Computed values

intermetallic Mg2Cu (010) surface in Fddd, 6.7 Å film by r²SCAN -> density of states within about 0.2 eV of the Fermi energy 0.490 states/eV per atom
intermetallic RuCoCuAl in F-43m by r²SCAN -> density of states within about 0.2 eV of the Fermi energy 0.885 states/eV per atom, Fermi-surface average of v_F 2.871 10⁵ m/s, spin polarization near the Fermi level -72.58 %, maximum atom-resolved spin moment 1.485 μ_B
WPt8 in I4/mmm, (001) surface, 5.8 Å film by optPBE-vdW -> density of states within about 0.2 eV of the Fermi energy 1.103 states/eV per atom
intermetallic MgCu6Zn6 (10-11) surface in P6/mmm, 11.4 Å film by r²SCAN (remark: doubtful) -> density of states within about 0.2 eV of the Fermi energy 0.314 states/eV per atom
MgAu2Ga in P63/mmc, (10-10) surface, 11.4 Å film by HSE -> density of states within about 0.2 eV of the Fermi energy 0.303 states/eV per atom
intermetallic Sc4AuGa3 (110) surface in P4/mmm, 4.7 Å film by r²SCAN -> density of states within about 0.2 eV of the Fermi energy 1.124 states/eV per atom
La2AuAl6Ge4 (lanthanum gold aluminum germanide) in R-3m, (10-11) face, 7.3 Å film by GGA-PBEsol (remark: doubtful) -> density of states within about 0.2 eV of the Fermi energy 0.348 states/eV per atom
intermetallic SrPtAuSn2, thin film exposing the (100) face, about 9 Å thick (on the ordered crystal's own axes) by GGA-PBEsol (remark: doubtful) -> density of states within about 0.2 eV of the Fermi energy 0.516 states/eV per atom
intermetallic Ni7In3 (100) surface in C2/m, 6.5 Å film by BLYP -> density of states within about 0.2 eV of the Fermi energy 1.098 states/eV per atom
intermetallic AuAg5 in P-62m by HSE -> density of states within about 0.2 eV of the Fermi energy 0.251 states/eV per atom
intermetallic LaNiCuGa in R3m by HSE -> density of states within about 0.2 eV of the Fermi energy 0.540 states/eV per atom, Fermi-surface average of v_F 5.032 10⁵ m/s
intermetallic Y3Rh2NiIn3 (10-10) surface in P-62m, 12.8 Å film by r²SCAN -> density of states within about 0.2 eV of the Fermi energy 0.645 states/eV per atom
intermetallic Zr3CoAl3Sn2 (10-10) surface in P-62m, 6.0 Å film by r²SCAN (remark: doubtful) -> density of states within about 0.2 eV of the Fermi energy 0.337 states/eV per atom
Pd6SnSb2 (palladium tin antimonide) in P-62m, (10-10) face, 12.9 Å film by r2SCAN+SOC -> density of states within about 0.2 eV of the Fermi energy 0.367 states/eV per atom
intermetallic CaAu2Al in R-3m by r2SCAN+D3(BJ)-ATM -> density of states within about 0.2 eV of the Fermi energy 0.420 states/eV per atom, Fermi-surface average of v_F 8.435 10⁵ m/s
TiNbGe (titanium niobium germanide) in I4/mmm, (001) face, 14.2 Å film by vdW-DF2 -> density of states within about 0.2 eV of the Fermi energy 0.845 states/eV per atom
intermetallic Hf2PtGa2 (100) surface in C2/m, 9.0 Å film by r²SCAN -> density of states within about 0.2 eV of the Fermi energy 0.680 states/eV per atom
Hf3VS2Se6 in Cm, nanosheet, 2 layers by DFT-LDA -> density of states within about 0.2 eV of the Fermi energy 0.427 states/eV per atom, spin polarization near the Fermi level 87.57 %, maximum atom-resolved spin moment 1.122 μ_B
intermetallic PtAg3Zn4, thin film exposing the (110) face, about 8 Å thick, with In for the outermost Ag by HSE -> density of states within about 0.2 eV of the Fermi energy 0.286 states/eV per atom
intermetallic Mg5Cu, thin film exposing the (10-10) face, about 9 Å thick ({11-20} on the underlying hexagonal axes), with Ag for the outermost Mg by TM -> density of states within about 0.2 eV of the Fermi energy 0.374 states/eV per atom
intermetallic Ti2MnFe (110) surface in Fm-3m, 8.3 Å film by GGA-PBEsol -> density of states within about 0.2 eV of the Fermi energy 1.024 states/eV per atom, spin polarization near the Fermi level -32.34 %, maximum atom-resolved spin moment 2.098 μ_B
La2PdAl2 in C2/m by r²SCAN -> density of states within about 0.2 eV of the Fermi energy 0.744 states/eV per atom
Ca3YHf2As6 in C2/m, (010) surface, 5.9 Å film by r²SCAN -> density of states within about 0.2 eV of the Fermi energy 0.442 states/eV per atom
Hf5C4N (110) surface in I4/m, 10.3 Å film by r²SCAN -> density of states within about 0.2 eV of the Fermi energy 0.143 states/eV per atom